Crystal & Space group & Case & Method & Result \\
\hline
TaCuBa$_2$O$_6$ & Fm$\bar{3}$m & temperature: 300 & Boltzmann equation in r²SCAN+U & mean relative phonon linewidth at 300 K (BTE, r2SCAN+U) 1.80 %; relative contribution of phonon coherences to the lattice thermal conductivity at 300 K (BTE, r2SCAN+U) 4.00 % \\
V$_3$MnCl$_8$ & P$\bar{3}$m1 & temperature: 300 & Boltzmann equation in r²SCAN+U+rVV10 & mean relative phonon linewidth at 300 K (BTE, r2SCAN+U) 1.20 %; relative contribution of phonon coherences to the lattice thermal conductivity at 300 K (BTE, r2SCAN+U) 3.00 % \\
Mg2TiCl6 & Pnnm & temperature: 300, grain: 20 & Boltzmann equation in r²SCAN+U+rVV10 & mean relative phonon linewidth at 300 K (BTE, r2SCAN+U) 2.29 %; relative contribution of phonon coherences to the lattice thermal conductivity at 300 K (BTE, r2SCAN+U) 13.12 % \\
CrBe$_2$CuO$_4$ & P$\bar{3}$m1 & temperature: 300 & Boltzmann equation in r²SCAN+U & mean relative phonon linewidth at 300 K (BTE, r2SCAN+U) 0.40 %; relative contribution of phonon coherences to the lattice thermal conductivity at 300 K (BTE, r2SCAN+U) 0.25 % \\
MoPO4 & Cmcm & temperature: 300 & Boltzmann equation in r²SCAN+U & mean relative phonon linewidth at 300 K (BTE, r2SCAN+U) 0.93 %; relative contribution of phonon coherences to the lattice thermal conductivity at 300 K (BTE, r2SCAN+U) 0.72 % \\
V$_2$TiAl$_2$O$_{10}$ & P2$_1$/m & temperature: 300 & Boltzmann equation in r²SCAN+U & mean relative phonon linewidth at 300 K (BTE, r2SCAN+U) 1.31 %; relative contribution of phonon coherences to the lattice thermal conductivity at 300 K (BTE, r2SCAN+U) 9.81 % \\
Mg4NiO5 & R-3m & temperature: 300 & Boltzmann equation in r²SCAN+U & mean relative phonon linewidth at 300 K (BTE, r2SCAN+U) 0.90 %; relative contribution of phonon coherences to the lattice thermal conductivity at 300 K (BTE, r2SCAN+U) 3.00 % \\
Cs12Cu5V6O24 & C2/m & temperature: 300 & Boltzmann equation in r²SCAN+U & mean relative phonon linewidth at 300 K (BTE, r2SCAN+U) 9.60 % \\
ScMoB$_2$O$_6$ & R$\bar{3}$ & temperature: 300 & Boltzmann equation in r²SCAN+U & mean relative phonon linewidth at 300 K (BTE, r2SCAN+U) 0.73 %; relative contribution of phonon coherences to the lattice thermal conductivity at 300 K (BTE, r2SCAN+U) 1.31 % \\
NiMg$_{11}$O$_{12}$ & P4/mmm & temperature: 300, grain: 20 & Boltzmann equation in r²SCAN+U & mean relative phonon linewidth at 300 K (BTE, r2SCAN+U) 0.76 % \\
Tl5V3O12 & C2/c & - & Boltzmann equation in r²SCAN+U & mean relative phonon linewidth at 300 K (BTE, r2SCAN+U) 16.4 % \\
Cu3PdO3 & C2/c & temperature: 300 & Boltzmann equation in r²SCAN+U & mean relative phonon linewidth at 300 K (BTE, r2SCAN+U) 0.92 %; relative contribution of phonon coherences to the lattice thermal conductivity at 300 K (BTE, r2SCAN+U) 1.71 % \\
NiSiB$_2$O$_6$ & R$\bar{3}$ & temperature: 300 & Boltzmann equation in r²SCAN+U & mean relative phonon linewidth at 300 K (BTE, r2SCAN+U) 0.75 %; relative contribution of phonon coherences to the lattice thermal conductivity at 300 K (BTE, r2SCAN+U) 1.28 % \\
Cs3NiO3 & P-1 & temperature: 300 & Boltzmann equation in r²SCAN+U & mean relative phonon linewidth at 300 K (BTE, r2SCAN+U) 6.14 %; relative contribution of phonon coherences to the lattice thermal conductivity at 300 K (BTE, r2SCAN+U) 26.68 % \\
Fe4B6O13 & I-42m & temperature: 300 & Boltzmann equation in r²SCAN+U & mean relative phonon linewidth at 300 K (BTE, r2SCAN+U) 2.01 %; relative contribution of phonon coherences to the lattice thermal conductivity at 300 K (BTE, r2SCAN+U) 14.35 % \\
ScCrB$_2$O$_6$ & R$\bar{3}$ & temperature: 300 & Boltzmann equation in r²SCAN+U & mean relative phonon linewidth at 300 K (BTE, r2SCAN+U) 0.69 %; relative contribution of phonon coherences to the lattice thermal conductivity at 300 K (BTE, r2SCAN+U) 1.25 % \\